First-principles data

Within r2SCAN+U+rVV10, monoclinic KV2Br8 in C2/m, #12 is found to have a mean Bader basin volume V_Bader of K of 23.2 Å³, a mean Bader basin volume V_Bader of V of 11.3 Å³ and a mean Bader basin volume V_Bader of Br of 40.9 Å³.
orthorhombic Sr2ScAlO5 in Cmc2_1, #36 was studied in DFT (r2SCAN), where its mean Bader basin volume V_Bader of Sr equals 16.0 Å³, its mean Bader basin volume V_Bader of Sc equals 8.6 Å³, its mean Bader basin volume V_Bader of Al equals 3.7 Å³ and its mean Bader basin volume V_Bader of O equals 15.4 Å³.
Within r2SCAN+U, hexagonal Ba3NiSb2O9 in P6_3/mmc, #194 is found to have a mean Bader basin volume V_Bader of Ba of 22.5 Å³, a mean Bader basin volume V_Bader of Ni of 8.8 Å³, a mean Bader basin volume V_Bader of Sb of 8.9 Å³ and a mean Bader basin volume V_Bader of O of 13.3 Å³.
Within DFT (r2SCAN), LaRu2Zn3 in P6/mmm is found to have a mean Bader basin volume V_Bader of La of 21.2 Å³, a mean Bader basin volume V_Bader of Ru of 18.7 Å³ and a mean Bader basin volume V_Bader of Zn of 14.7 Å³.
Within DFT (r2SCAN), YIrPtGe2 in P4/nmm is found to have a mean Bader basin volume V_Bader of Y of 15.2 Å³, a mean Bader basin volume V_Bader of Ir of 20.9 Å³, a mean Bader basin volume V_Bader of Pt of 24.1 Å³ and a mean Bader basin volume V_Bader of Ge of 14.9 Å³.
Within DFT (r2SCAN), tetragonal Ti2Pt2Cu in P4/mbm, #127 is found to have a mean Bader basin volume V_Bader of Ti of 9.6 Å³, a mean Bader basin volume V_Bader of Pt of 22.2 Å³ and a mean Bader basin volume V_Bader of Cu of 15.8 Å³.
Zr2BBr2 in R-3m was studied in r2SCAN+rVV10, where its mean Bader basin volume V_Bader of Zr equals 13.6 Å³, its mean Bader basin volume V_Bader of B equals 17.8 Å³ and its mean Bader basin volume V_Bader of Br equals 30.1 Å³.
Within DFT (r2SCAN), orthorhombic Ba2Sr5Ca6 in Pbam, #55 is found to have a mean Bader basin volume V_Bader of Ba of 47.6 Å³, a mean Bader basin volume V_Bader of Sr of 46.9 Å³ and a mean Bader basin volume V_Bader of Ca of 62.2 Å³.
hexagonal ScTiSnN in P6_3mc, #186 was studied in DFT (r2SCAN), where its mean Bader basin volume V_Bader of Sc equals 10.6 Å³, its mean Bader basin volume V_Bader of Ti equals 10.4 Å³, its mean Bader basin volume V_Bader of Sn equals 27.8 Å³ and its mean Bader basin volume V_Bader of N equals 13.4 Å³.
Within r2SCAN+rVV10, monoclinic C12H8Cl2CuN4 in P2_1/c, #14 is found to have a mean Bader basin volume V_Bader of Cu of 10.4 Å³, a mean Bader basin volume V_Bader of C of 10.4 Å³, a mean Bader basin volume V_Bader of N of 17.5 Å³, a mean Bader basin volume V_Bader of H of 5.8 Å³ and a mean Bader basin volume V_Bader of Cl of 28.4 Å³.
Within DFT (r2SCAN), tetragonal CaZr2Pt2 in I4/mmm, #139 is found to have a mean Bader basin volume V_Bader of Ca of 15.3 Å³, a mean Bader basin volume V_Bader of Zr of 16.2 Å³ and a mean Bader basin volume V_Bader of Pt of 33.8 Å³.
Within r2SCAN+rVV10, RbCeZnS3 in Cmcm is found to have a mean Bader basin volume V_Bader of Rb of 28.1 Å³, a mean Bader basin volume V_Bader of Ce of 20.0 Å³, a mean Bader basin volume V_Bader of Zn of 13.4 Å³ and a mean Bader basin volume V_Bader of S of 33.5 Å³.
Within DFT (r2SCAN), rhombohedral MgRh3In3 in R-3m, #166 is found to have a mean Bader basin volume V_Bader of Mg of 6.0 Å³, a mean Bader basin volume V_Bader of Rh of 21.5 Å³ and a mean Bader basin volume V_Bader of In of 18.5 Å³.
orthorhombic CaCl2 in Pnnm was studied in r2SCAN+rVV10, where its mean Bader basin volume V_Bader of Ca equals 13.2 Å³ and its mean Bader basin volume V_Bader of Cl equals 34.2 Å³.
monoclinic La2RhAg2 in C2/m, #12 was studied in DFT (r2SCAN), where its mean Bader basin volume V_Bader of La equals 23.9 Å³, its mean Bader basin volume V_Bader of Rh equals 23.5 Å³ and its mean Bader basin volume V_Bader of Ag equals 26.4 Å³.
Within r2SCAN+rVV10, orthorhombic Cs2Pa2Se5 in Cmce, #64 is found to have a mean Bader basin volume V_Bader of Cs of 37.5 Å³, a mean Bader basin volume V_Bader of Pa of 20.7 Å³ and a mean Bader basin volume V_Bader of Se of 32.4 Å³.